Computed values

orthorhombic (Pca2_1) Hf0.5Zr0.5O2(001) ferroelectric capacitor with O-terminated RuO2(100) electrodes at zero bias, 8 cation planes thick, ordered alloy, rutile RuO2 strained to fit the film, abrupt single-domain model, polarization counted from cubic fluorite, with 1 O added for each outermost cation at its top interface, polarized away from the top interface | spin-polarized r2SCAN+rVV10 on geometries relaxed without spin (remark: the same calculation in HSE06 missed its lab check; sensitive to spin) | E_C − E_F at the interface that the polarisation points away from: 3.92 eV | n-type SBH (polarization into the interface): 1.98 eV | hole SBH at the interface on the tail side of the polarization vector: 0.68 eV | Schottky barrier for holes Φ_Bp (P toward the contact): 2.63 eV
HfZrO4 [Pc], C on O's site next to Mg on Hf's site, polar orthorhombic phase, Hf and Zr in alternate (001) planes, charge +1, spin 1/2, on the O site with 2 Hf and 1 Zr at a mean 2.11 Å, about C1 symmetry, nucleus: O with 1 C at 1.41 Å, 2 Zr at 2.17 to 2.34 Å and 1 Mg at 2.31 Å, 1.41 Å from the atom with the most spin | HSE06 (remark: this charge is never the stable one) | principal component of A(¹⁷O) with the smallest absolute value: 1.47 MHz | ¹⁷O principal hyperfine coupling constant (middle by magnitude): 2.86 MHz | ¹⁷O A-tensor eigenvalue of largest magnitude: -39.4 MHz | core contribution to the ¹⁷O Fermi contact term: 9.90 MHz
gaseous VI3, name: vanadium triiodide | binary-encounter-Bethe (BEB) theory on G0W0 levels//ωB97X-D3(BJ) (remark: not checked against measurements) | total electron-impact ionization cross section at 10 eV: 0.139 Å² | total electron-impact ionization cross section at 12 eV: 2.14 Å² | total electron-impact ionization cross section at 15 eV: 6.12 Å² | total electron-impact ionization cross section at 20 eV: 11.0 Å² | total electron-impact ionization cross section at 30 eV: 16.6 Å² | total electron-impact ionization cross section at 50 eV: 19.6 Å²
a-Ga2O3, O atom (bonded to 3 Ga; 2.65 Å from the defect) at an O vacancy holding one H (charge -1; as H on metal; the missing O was bonded to 3 Ga; nearest metals Ga at 1.9 Å, Ga at 1.9 Å, Ga at 2.0 Å, Ga at 2.6 Å and Ga at 3.2 Å) | LAK on r2SCAN geometries (remark: such values missed their lab check; a learned potential made the glass; metals trap two of the electrons) | ¹⁷O quadrupolar coupling constant C_Q: 3.60 MHz
gaseous MoO2(CH3O)(acac), acac: acetylacetonate | ωB97X-D3(BJ) | electric dipole magnitude: 6.78 D
SiC (silicon carbide) [F-43m], Sc_Si at the Si core of the 30° Shockley partial dislocation, Burgers vector 1/6⟨112⟩, line along ⟨110⟩, glide plane (111), core structure: glide set, with its core atoms paired along the line, one defect per 12.3 Å of line | r²SCAN (remark: this method missed its lab check in Si) | binding energy to the dislocation (positive = attractive) for a mid-gap Fermi level, charge state +1 at the core and -1 in the bulk: 1.54 eV | binding energy to the dislocation in charge state 0 (positive = attractive): 1.62 eV | binding energy to the dislocation in charge state -1 (positive = attractive): 1.15 eV
one Ca atom on free-standing monolayer h-BN with a four-atom hole (one N and its three neighbours) whose 6 rim atoms each carry one H | HSE06+rVV10 on r2SCAN+rVV10 geometries (remark: the same calculation in r2SCAN+rVV10 missed its lab check) | binding strength at the deepest site, measured from the isolated atom (positive if bound): 0.26 eV | E_TS (through-sheet penetration, free atom = 0): 1.23 eV | relative energy of the deepest site (zero: adatom on pristine sheet): -0.04 eV | E_TS for penetration vs. adatom on the pristine sheet: 1.44 eV
O_i close to the Si(001)–Al2O3 boundary, 1.9 Å into the Si from interface 2, the lower (001) face of Si against Al2O3, bonded to 2 Si at charge 0, bonded to 2 Si at charge -2, Fermi level at the VBM of Si, against O2 molecules | HSE06 (remark: one site in one model; not checked against measurements) | defect formation energy in charge state 0: -3.12 eV
the reaction AlH(CH3)2* → AlH(CH3)* + CH3* on Al-terminated RuAl(100) precovered with 6.5 CH3 per nm², 1.07 nm² cell | optB88-vdW//rev-vdW-DF2 (remark: the same calculation in rev-vdW-DF2 missed its lab check on clean surfaces' barriers; the layer rearranges into a higher form than its reference, and a lower one may exist) | activation energy from the adsorbed reactant: 1.04 eV | reverse barrier height, E_b,rev, from products at infinite separation on the surface: 0.55 eV | apparent activation barrier, referenced to the gas-phase reactant: -0.14 eV | change in apparent activation energy relative to the clean surface, both measured from the gas phase: 1.18 eV
hexagonal La2O3(0001) hydroxylated to 10.0 OH groups/nm², N atom (in C6H18N3Ta; bonded to 2 C and Ta; N-C 1.44 to 1.45 Å, N-Ta 2.04 Å) of the adsorbed product of the step O-H* + O-Ta(NMe2)4* → (O)2Ta(NMe2)3* + HNMe2 (earlier: Ta(NMe2)5 binds at O-H and loses NMe2 as HNMe2), surface concentration Γ = 0.83 nm⁻² | HSE06 ΔSCF on r2SCAN+rVV10 geometries (remark: its lab check passed, but had no case like this; one of several forms of this termination; the surface is metastable, as it has a lower form; the product may have lower forms; a little less sure, as it converged slowly) | N 1s binding energy (referenced to the vacuum level of the adsorbate-free surface, calibrated to one measured line): 401.25 eV
reaction Ru(chd)(CO)3* → Ru(cyclo[CH2CHCHCHCHCH])(CO)3* + H* on Ru(10-15) precovered with 1.2 chd per nm², 1.69 nm² cell, chd: 1,3-cyclohexadiene | RPBE//rev-vdW-DF2 (remark: no saddle, as the path falls straight to the products) | apparent barrier along the proposed path, referenced to the gas-phase reactant: -0.39 eV
hydroxylated (001) surface of anatase TiO2 with 4.7 terminal OH groups per nm², O atom (in C2H3O2; bonded to C; accepting 2 H bonds from O) of the adsorbed product of the step OH* + AcOH → OAc* + H2O, surface concentration Γ = 0.78 nm⁻² | PBEsol ΔSCF on r2SCAN+rVV10 geometries (remark: not checked against measurements; the real surface's full reconstruction is left out; the product may have lower forms) | chemical shift ΔE_b of the oxygen 1s binding energy relative to oxygen bonded to carbon in AcOH vapour: -0.88 eV